First-principles data

| compound | symmetry | system | theory | remark | result | measured |
|---|---|---|---|---|---|---|
| CGeN₈Si₂Sn₂ | Pm | - | LDA | doubtful | harmonic average of the effective mass of holes over crystal directions 1.534 m_e | - |
| NiAs-type CrTe | - | (112̄0) surface plane, 6.1-Å-thick slab | HSE06 | - | maximum spin magnetic moment on a single atom 3.926 μ_B | - |
| ClHNa₂ | R3̄m | (112̄0) surface plane, 7.4-Å-thick slab | PBEsol | - | ionisation energy 4.78 eV | - |
| β-N₄Si₃ | P6₃/m | (0001) surface plane, 7.3-Å-thick slab | PBE+D3(BJ) | - | EA 3.85 eV | N4Si3 (amorphous): electron affinity = 2.1 eV |
| W2MoN3 | Pmn21 | - | PBE | - | a-axis length 2.869 Å; b lattice parameter 8.645 Å; cell parameter along the c axis 4.970 Å | - |
| Cl₄NRe | I4 | neutral Cl vacancy, 24 atoms per supercell | rev-vdW-DF2 | - | mean outward NN displacement Δr around the defect 0.330 Å; maximum atomic displacement in the host lattice 0.346 Å | - |
| ordered RbSnCl₂.₅Br₀.₅ | Cmmm | - | SCAN | - | effective mass of electrons 0.21 m_e | - |
| PtNiCuAl3 | P4mm | (110) surface, 8.4 Å film | r2SCAN | - | nearest-neighbor distance averaged over all atoms 2.502 Å; slab thickness between the outermost nuclei 6.562 Å; minimum atomic pair distance r_min 2.382 Å | - |
| CoNiPt | I4mm | - | PBEsol | - | bulk modulus K 246 GPa | - |
| GaInO₃ | Cm | - | r2SCAN | - | computed electronic band gap 1.84 eV | GaInO3 (β-Ga2O3 type, C2/m): band gap = 3.3 eV (approximate) |
| SrPbTi2O6 | I-42m | - | LDA | doubtful | effective mass of electrons 0.64 m_e | - |
| half-Heusler CoSbZr | F4̄3m | neutral antisite Sb on the Co sublattice, 24-atom host supercell, chemical potentials taken from the elemental phases | PBE | doubtful: it includes the strain energy of another functional's geometry | formation energy 8.09 eV | - |
| S₅SeSn₃ | R3 | atomically thin sheet, thickness of 2 layers | LDA | doubtful | ionisation energy 6.71 eV | - |
| BiSeTh | P4/nmm | Zr atom occupying a Th lattice site, substitution level 1/8 | PBEsol | - | ΔE_sub 1.75 eV | - |
| HgZnSeTe | R3m | - | PBE | doubtful | Voigt–Reuss–Hill shear modulus 15.66 GPa; E_Hill 41.82 GPa; C11 65.33 GPa; C12 33.80 GPa; C13 26.30 GPa; C33 76.73 GPa | - |
| ordered Sn₁.₅Si₃.₅C | Cm | - | PBEsol+D3(BJ) | - | density of states within about 0.4 eV of the Fermi energy 0.250 states/eV per atom | - |